{"formula": "β-Si3N4(0001) with 6.0 Si-H and 6.0 NH per nm²", "case": "reaction Si-H* + Ru(EtCp)2 → Si-Ru(EtCp)* + EtCpH (Ru(EtCp)2 = bis(ethylcyclopentadienyl)ruthenium), 1.50 nm² cell, gas at 10 Pa", "xc": "transition-state theory on rev-vdW-DF2//r2SCAN+rVV10", "remark": "this method missed its lab check on sticking probabilities", "activation energy for reaction out of the adsorbed state from the Arrhenius equation at 250 °C [eV]": 2.52, "log10(k/s⁻¹) from the adsorbed state at 250 °C": -11.8, "log10 of the rate constant of the reverse reaction in s⁻¹ at 250 °C": 8.8, "decadic logarithm of the reaction probability per incident molecule at 250 °C": -23.6}
{"formula": "Si(100)-(2×1), with one NH2 and one H on each dimer, and every NH2 on the same side of the row", "case": "reaction Ru(tmm)(CO)3 → Ru(tmm)(CO)2* + CO (Ru(tmm)(CO)3 = tricarbonyl(trimethylenemethane)ruthenium), 1.18 nm² cell, gas at 10 Pa", "xc": "transition-state theory on rev-vdW-DF2//r2SCAN+rVV10", "remark": "this method missed its lab check on sticking probabilities", "activation energy for reaction out of the adsorbed state from the Arrhenius equation at 250 °C [eV]": 1.66, "log10(k/s⁻¹) from the adsorbed state at 250 °C": -2.9, "log10 of the rate constant of the reverse reaction in s⁻¹ at 250 °C": 4.9, "decadic logarithm of the reaction probability per incident molecule at 250 °C": -16.5}
{"formula": "bare Cu(110)", "case": "reaction Ru(tmm)(CO)3 → C7H5O3Ru* + H* (by C-H scission; Ru(tmm)(CO)3 = tricarbonyl(trimethylenemethane)ruthenium), 1.08 nm² cell, gas at 10 Pa", "xc": "transition-state theory on r2SCAN+rVV10", "remark": "this method missed its lab check on sticking probabilities; a higher saddle may lie on the way; the adsorbed molecule has a nearly broken bond; with estimated vibrations", "activation energy for reaction out of the adsorbed state from the Arrhenius equation at 250 °C [eV]": 1.08, "log10 A (s⁻¹), reaction from the adsorbed state, 250 °C": 13.7, "log10(k/s⁻¹) from the adsorbed state at 250 °C": 3.3}
{"formula": "GaN(0001), with OH on three in four of the top Ga atoms and H2O on the rest", "case": "reaction O-H* + HfCl4 → O-HfCl3* + HCl, 1.05 nm² cell, gas at 10 Pa", "xc": "transition-state theory on rev-vdW-DF2//r2SCAN+rVV10", "remark": "this method missed its lab check on sticking probabilities; a lower path may exist; includes a surface proton's move; other bonds change too; the polar slab has an unscreened field; the slab has a lower form", "activation energy for reaction out of the adsorbed state from the Arrhenius equation at 250 °C [eV]": 0.28, "log10(k/s⁻¹) from the adsorbed state at 250 °C": 9.7}
{"formula": "hydroxylated monoclinic HfO2(-111), with 2.3 terminal OH and 2.3 bridging OH per nm²", "case": "reaction O-H* + MoCl5 → O-MoCl4* + HCl at a full inhibitor layer of (dimethylamino)trimethylsilane (bound by SiMe3(NMe2) + H* → SiC3H9* + C2H7N; 3.1 per nm²), less one molecule per cell,, 1.31 nm² cell, gas at 10 Pa", "xc": "transition-state theory on optB88-vdW//r2SCAN+rVV10", "remark": "not checked against measurements; from a constrained structure, not a true saddle; the reference layer relaxed to a lower form; with estimated vibrations", "activation energy for reaction out of the adsorbed state from the Arrhenius equation at 400 °C [eV]": 0.51, "log10(k/s⁻¹) from the adsorbed state at 400 °C": 11.1, "decadic logarithm of the reaction probability per incident molecule at 400 °C": -0.6}
{"formula": "amorphous WO3, OH coverage 4.1 nm⁻² (native WOx model)", "case": "reaction O-H* + Ru(EtCp)2 → O-Ru(EtCp)* + EtCpH (Ru(EtCp)2 = bis(ethylcyclopentadienyl)ruthenium) at a full inhibitor layer of 3-hexyne (bound by hexyne + H* → C6H11*; 2.7 per nm²), less one molecule per cell,, 1.46 nm² cell, gas at 10 Pa", "xc": "transition-state theory on r2SCAN+rVV10", "remark": "not checked against measurements; from a constrained structure, not a true saddle; one patch of a glass that a learned potential made; with estimated vibrations", "activation energy for reaction out of the adsorbed state from the Arrhenius equation at 250 °C [eV]": 1.97, "log10 A (s⁻¹), reaction from the adsorbed state, 250 °C": 13.2, "log10(k/s⁻¹) from the adsorbed state at 250 °C": -5.8, "decadic logarithm of the reaction probability per incident molecule at 250 °C": -16.1}
{"formula": "bare Ge(100), with buckled dimers (p(2×2))", "case": "reaction PH2(tBu) → PH(tBu)* + H* (PH2(tBu) = (tert-butyl)phosphine), 1.28 nm² cell, gas at 10 Pa", "xc": "transition-state theory on HSE06-D3(BJ)//r2SCAN+rVV10", "remark": "r2SCAN+rVV10 missed its lab check on sticking probabilities; a lower path may exist", "activation energy for reaction out of the adsorbed state from the Arrhenius equation at 250 °C [eV]": 0.93, "log10(k/s⁻¹) from the adsorbed state at 250 °C": 3.8, "log10 of the rate constant of the reverse reaction in s⁻¹ at 250 °C": 2.0, "log10(forward TOF / s⁻¹) at 250 °C, without the back reaction": 3.7}
{"formula": "α-cristobalite SiO2(101) with 4.9 Cl per nm²", "case": "reaction Cl* + HfCp(NMe2)3 → NMe2* + Hf(C5H5)Cl(NMe2)2 (HfCp(NMe2)3 = (cyclopentadienyl)tris(dimethylamido)hafnium), 1.63 nm² cell, gas at 10 Pa", "xc": "transition-state theory on r2SCAN+rVV10", "remark": "this method missed its lab check on sticking probabilities; a lower path may exist", "activation energy for reaction out of the adsorbed state from the Arrhenius equation at 250 °C [eV]": 0.88, "log10 A (s⁻¹), reaction from the adsorbed state, 250 °C": 10.4, "log10(k/s⁻¹) from the adsorbed state at 250 °C": 1.9, "log10 of the rate constant of the reverse reaction in s⁻¹ at 250 °C": -5.7, "decadic logarithm of the reaction probability per incident molecule at 250 °C": -11.5}